Simulation summary

CrTi5 in Cmmm, orthorhombic | DFT (r2SCAN) | density of electronic states g(E) within roughly 0.2 eV on either side of the Fermi level: 1.119 states/eV per atom
ZnSrCl4 in C2/c, monoclinic, In dopant on a Zn site (In_{Zn}), 1 out of 4 | DFT (LDA) | net spin magnetization integrated over the cell: 0.988 Bohr magnetons | largest local magnetic moment (spin contribution): 0.253 Bohr magnetons